## excess Co atom in non-crystalline ZrSiO4, ground-state site in each structural model, averaged over models
HSE06 on r²SCAN geometries results
remark: not checked against measurements; a learned potential made the glass; charge or spin leaves the guest in some cells
(1+/0) charge transition level above the VBM: 4.62 eV

## α-Si3N4 (P31c), Gd on Si's site, on the 6c site with 4 N neighbours at a mean 1.74 Å
HSE06 hybrid DFT results
remark: the carriers may be the host's own; a charge may not be stable; the host's gap may be too narrow; not checked against measurements; 4f levels left out
(1−/3−) charge transition level above the VBM: 5.68 eV
(1−/3−) charge transition level below the CBM: 0.46 eV

## excess Bi atom in non-crystalline La2O3, ground-state site in each structural model, averaged over models
r²SCAN+rVV10 on r²SCAN geometries results
remark: not checked against measurements; a learned potential made the glass
(3+/1+) charge transition level above the VBM: 1.64 eV
(1+/1−) charge transition level above the VBM: 2.21 eV

## zinc(II) selenide (ZnSe), Vac_Zn defect, most stable geometry for each charge state
HSEsol results
remark: not checked against measurements
(0/1−) charge transition level above the VBM: 0.57 eV
d(E_T − E_V)/dp, 0/-1 level: -74 meV/GPa
d[E_C − ε(0/-1)]/dP: 141 meV/GPa

## ordered Hf0.5Zr0.5O2 (Cmmm), Pd_Hf defect
DD-RSH-CAM results
remark: less sure for a partly filled d or f shell
(2−/3−) charge transition level above the VBM: 4.82 eV
(2−/3−) charge transition level below the CBM: 1.70 eV
(3−/4−) charge transition level above the VBM: 5.77 eV
(3−/4−) charge transition level below the CBM: 0.75 eV

## Ni adsorbed on free-standing single-layer 2H-MoS2 with 2% biaxial compressive strain
dielectric-dependent range-separated hybrid r²SCAN results
remark: a charge is only barely stable; such values missed their lab check
(0/1−) charge transition level above the VBM: 2.89 eV
(0/1−) charge transition level below the CBM: 0.12 eV
defect level ε(0/-1) with respect to the vacuum level: -3.69 eV

## 4H-carborundum, As_Si–P_C complex, h site of C, k site of Si, net magnetization 0 μB in the +2 charge state and 1 μB in the +1 charge state, +2 charge state in a metastable structure
r2SCAN meta-GGA results
remark: the same atoms are lower as another defect; one charge is never the lowest (negative U); the pair isn't bound at some charges; this method missed its lab check
(2+/1+) charge transition level above the VBM: 2.06 eV
(2+/1+) charge transition level below the CBM: 0.55 eV

## zinc-blende ZnS (F-43m), Rh on Zn's site
HSE06 hybrid DFT results
remark: less sure for a partly filled d or f shell; the host's gap may be too narrow
(1+/0) charge transition level above the VBM: 0.48 eV
(1+/0) charge transition level below the CBM: 2.90 eV
(0/1−) charge transition level above the VBM: 2.34 eV
(0/1−) charge transition level below the CBM: 1.04 eV

## Hf_Mo–H_ad complex in free-standing monolayer 2H-MoTe2
rev-vdW-DF2 results
remark: the same atoms are lower as another defect; such values missed their lab check
(1+/0) charge transition level above the VBM: -0.17 eV
(1+/0) charge transition level below the CBM: 1.28 eV
defect level ε(+1/0) with respect to the vacuum level: -5.25 eV
(0/1−) charge transition level above the VBM: 0.41 eV
(0/1−) charge transition level below the CBM: 0.70 eV
defect level ε(0/-1) with respect to the vacuum level: -4.67 eV

## gallium(III) arsenide (GaAs), S_As–H_i complex, net magnetization 0 μB (q = +2), 1 μB (q = +1), metastable geometry for q = +2
HSE06 hybrid DFT results
remark: one charge is never the lowest (negative U); the pair isn't bound at some charges
(2+/1+) charge transition level above the VBM: 0.57 eV
(2+/1+) charge transition level below the CBM: 0.78 eV

## rocksalt lead(II) selenide (Fm-3m), Si_Pb defect
HSE06 hybrid DFT results
remark: spin-orbit coupling matters here, and is left out; this method missed its lab check
(2+/0) charge transition level above the VBM: 0.51 eV
(2+/0) charge transition level below the CBM: 0.21 eV

## interstitial Ag atom in a-SiC:H with 42% H, ground-state site in each structural model, averaged over models
r²SCAN+rVV10 on r²SCAN geometries results
remark: not checked against measurements; the glass is a bond-switching model
(1+/0) charge transition level above the VBM: 1.22 eV
(0/1−) charge transition level above the VBM: 1.33 eV